{"compound": "gaseous MoCl3(NCMe)2", "system": "name: bis(acetonitrile)trichloromolybdenum", "method": "PBE0-D3(BJ)//ωB97X-D3(BJ)", "ΔE_elec (doublet − quartet) [eV]": 0.16}
{"compound": "gaseous MoCpBr⁺", "system": "quartet, cation of: bromo(cyclopentadienyl)molybdenum", "method": "B2GP-PLYP-D3(BJ)//ωB97X-D3(BJ)", "remark": "the doublet is spin-contaminated, so the true gap may differ much", "ΔE_elec (doublet − quartet) [eV]": 0.57}
{"compound": "gaseous MoFCl3⁻", "system": "quartet, anion of: trichlorofluoromolybdenum", "method": "ωB97M-V//ωB97X-D3(BJ)", "remark": "the doublet is spin-contaminated, so the true gap may differ much", "ΔE_elec (doublet − quartet) [eV]": 0.45}
{"compound": "gaseous Mo(NtBu)⁻", "system": "quartet, anion of: (tert-butylimido)molybdenum", "method": "PBE0-D3(BJ)//ωB97X-D3(BJ)", "remark": "the doublet is spin-contaminated, so the true gap may differ much", "ΔE_elec (doublet − quartet) [eV]": 0.48}
{"compound": "gaseous Ir(O)H⁺", "system": "quartet, cation of: hydridooxoiridium", "method": "PBE0-D3(BJ)//ωB97X-D3(BJ)", "remark": "the doublet is spin-contaminated, so the true gap may differ much", "ΔE_elec (doublet − quartet) [eV]": 0.37}
{"compound": "gaseous Ru(O2CH)2⁺", "system": "quartet, cation of: bis(formato)ruthenium", "method": "B2GP-PLYP-D3(BJ)//ωB97X-D3(BJ)", "ΔE_elec (doublet − quartet) [eV]": 0.29}
{"compound": "gaseous MoFCl⁺", "system": "quartet, cation of: chlorofluoromolybdenum", "method": "PBE0-D3(BJ)//ωB97X-D3(BJ)", "remark": "the doublet is spin-contaminated, so the true gap may differ much", "ΔE_elec (doublet − quartet) [eV]": 0.54}
{"compound": "gaseous NiO2⁻", "system": "quartet, anion of: nickel dioxide", "method": "B2GP-PLYP-D3(BJ)//ωB97X-D3(BJ)", "remark": "the doublet is spin-contaminated, so the true gap may differ much; a ground state's spin is unsure", "ΔE_elec (doublet − quartet) [eV]": 0.68}
{"compound": "gaseous RuOF2⁺", "system": "quartet, cation of: difluorooxoruthenium", "method": "r²SCAN-D4//ωB97X-D3(BJ)", "remark": "a ground state's spin is unsure", "ΔE_elec (doublet − quartet) [eV]": 0.14}
{"compound": "gaseous MoOBr", "system": "name: bromooxomolybdenum", "method": "ωB97M-V//ωB97X-D3(BJ)", "remark": "the doublet is spin-contaminated, so the true gap may differ much", "ΔE_elec (doublet − quartet) [eV]": 0.38}
{"compound": "gaseous MoHF3⁻", "system": "quartet, anion of: trifluorohydridomolybdenum", "method": "PBE0-D3(BJ)//ωB97X-D3(BJ)", "ΔE_elec (doublet − quartet) [eV]": 0.41}
{"compound": "gaseous MoCp(allyl)⁺", "system": "quartet, cation of: (allyl)(cyclopentadienyl)molybdenum", "method": "B2GP-PLYP-D3(BJ)//ωB97X-D3(BJ)", "remark": "a ground state's spin is unsure", "ΔE_elec (doublet − quartet) [eV]": -0.11}